DFT results

We ran r²SCAN+rVV10 on monoclinic C12H16MgO8 (P2_1/c) (remark: without LO-TO splitting) and found that its highest-frequency Γ mode without LO–TO splitting is 3363 cm^-1.

When monoclinic Cr2Sr2BaO8 (C2) is calculated with r²SCAN+U (remark: has imaginary modes; without LO-TO splitting), the highest-frequency Γ mode without LO–TO splitting is 865 cm^-1.

We ran r²SCAN+rVV10 on trigonal Mo3WTe2Se6 (P3m1) (remark: without LO-TO splitting) and found that its highest-frequency Γ mode without LO–TO splitting is 350 cm^-1.

When trigonal IrMgKCl6 (P-31c) is calculated with r²SCAN+rVV10 (remark: without LO-TO splitting), the highest-frequency Γ mode without LO–TO splitting is 336 cm^-1.

We ran r²SCAN+U on Ga2V4O9 (C2/c) (remark: without LO-TO splitting) and found that its highest-frequency Γ mode without LO–TO splitting is 688 cm^-1.

We ran r²SCAN+U on double perovskite MnCoSm2O6 (remark: without LO-TO splitting) and found that its highest-frequency Γ mode without LO–TO splitting is 625 cm^-1.

We ran r2SCAN on double perovskite NbScBa2O6 (Fm-3m) (remark: without LO-TO splitting) and found that its highest-frequency Γ mode without LO–TO splitting is 794 cm^-1.

We ran r2SCAN on tetragonal PbLi2GeS4 (I-42m) (remark: without LO-TO splitting) and found that its highest-frequency Γ mode without LO–TO splitting is 391 cm^-1.

When Mn2GeSe4 olivine is calculated with r2SCAN (remark: without LO-TO splitting), the highest-frequency Γ mode without LO–TO splitting is 296 cm^-1.

We ran r²SCAN+rVV10 on C8HCsN4O2 (P-1) (remark: without LO-TO splitting) and found that its highest-frequency Γ mode without LO–TO splitting is 3173 cm^-1.

When monoclinic V2SrO6 (C2/m) is calculated with r2SCAN (remark: has imaginary modes; without LO-TO splitting), the highest-frequency Γ mode without LO–TO splitting is 1002 cm^-1.

We ran r2SCAN on monoclinic VSbO4 (P2_1/c) (remark: without LO-TO splitting) and found that its highest-frequency Γ mode without LO–TO splitting is 763 cm^-1.

We ran r2SCAN on tetragonal RhTi2 (I4/mmm) (remark: without LO-TO splitting) and found that its highest-frequency Γ mode without LO–TO splitting is 349 cm^-1.

We ran r²SCAN+U on orthorhombic InNiNa2F7 (Pnma) (remark: without LO-TO splitting) and found that its highest-frequency Γ mode without LO–TO splitting is 544 cm^-1.

When rhombohedral KAlC2O6 (R-3) is calculated with r2SCAN (remark: without LO-TO splitting), the highest-frequency Γ mode without LO–TO splitting is 1452 cm^-1.

We ran r2SCAN on Sr3Cu2O4F2 (I4/mmm) (remark: without LO-TO splitting) and found that its highest-frequency Γ mode without LO–TO splitting is 574 cm^-1.

We ran r2SCAN on ZnSc2O4 (Fd-3m) (remark: without LO-TO splitting) and found that its highest-frequency Γ mode without LO–TO splitting is 633 cm^-1.

We ran r2SCAN on GaAl2As3 (Cc) (remark: without LO-TO splitting) and found that its highest-frequency Γ mode without LO–TO splitting is 364 cm^-1.

We ran r2SCAN on orthorhombic Bi2Ag4O5 (Pnna) (remark: without LO-TO splitting) and found that its highest-frequency Γ mode without LO–TO splitting is 607 cm^-1.

We ran r2SCAN on orthorhombic ZrCuBiS4 (Imma) (remark: without LO-TO splitting) and found that its highest-frequency Γ mode without LO–TO splitting is 337 cm^-1.

We ran r²SCAN+U on triclinic CoTiP2O8 (P-1) (remark: without LO-TO splitting) and found that its highest-frequency Γ mode without LO–TO splitting is 1262 cm^-1.

When CdI2-type HfSe2 is calculated with r²SCAN+rVV10 (remark: without LO-TO splitting), the highest-frequency Γ mode without LO–TO splitting is 221 cm^-1.

We ran r²SCAN+U on Na2Mn3Cl8 (R-3m) (remark: without LO-TO splitting) and found that its highest-frequency Γ mode without LO–TO splitting is 249 cm^-1.

We ran r²SCAN+rVV10 on monoclinic SnPO3F (P2_1/c) (remark: without LO-TO splitting) and found that its highest-frequency Γ mode without LO–TO splitting is 1188 cm^-1.

When AgIrF7 (Pnma) is calculated with PBEsol+U (remark: without LO-TO splitting), the highest-frequency Γ mode without LO–TO splitting is 700 cm^-1.

We ran r²SCAN+U on cubic NiMgAg2F6 (Fm-3m) (remark: has imaginary modes; without LO-TO splitting) and found that its highest-frequency Γ mode without LO–TO splitting is 567 cm^-1.

When α-RuP4 (P2_1/c) is calculated with r2SCAN (remark: without LO-TO splitting), the highest-frequency Γ mode without LO–TO splitting is 523 cm^-1.

We ran r2SCAN on C15 Cr2Nb (Fd-3m) (remark: without LO-TO splitting) and found that its highest-frequency Γ mode without LO–TO splitting is 408 cm^-1.

We ran r²SCAN+U on tetragonal Fe3YBa2O8 (P4/mmm) (remark: without LO-TO splitting) and found that its highest-frequency Γ mode without LO–TO splitting is 684 cm^-1.

When trigonal Sn2BaTe3 (P-3m1) is calculated with r²SCAN+rVV10 (remark: without LO-TO splitting), the highest-frequency Γ mode without LO–TO splitting is 134 cm^-1.

We ran r2SCAN on trigonal Be2MgAs2 (P-3m1) (remark: without LO-TO splitting) and found that its highest-frequency Γ mode without LO–TO splitting is 486 cm^-1.

When monoclinic Mn4SrO8 (C2/m) is calculated with r²SCAN+U (remark: without LO-TO splitting), the highest-frequency Γ mode without LO–TO splitting is 626 cm^-1.